DFT results

SnFe3Te2 (P6_3/mmc) | rVV10 | total magnetic moment per atom 1.09 μB per atom
Co5Ga (Cmmm), no spin | MS0 (remark: doubtful: it includes the strain energy of another functional's geometry) | energy relative to the ferromagnetically initialized state 442.4 meV per Co atom
SnTi4S10 (C2/m), under biaxial strain of +3.6% in the (001) plane | HSE06+D3 | unit-cell parameter a 13.64 Å | length of lattice vector b 3.570 Å | lattice constant c 13.18 Å | volumetric mass density 3.266 g/cm^3 | mean nearest-neighbour (NN) spacing 2.403 Å | shortest Ti–neighbor distance in the first coordination shell 2.340 Å
NbW (R-3m) | WC | density of states within about 0.2 eV of the Fermi energy 1.179 states/eV per atom | average Fermi velocity 4.884 10⁵ m/s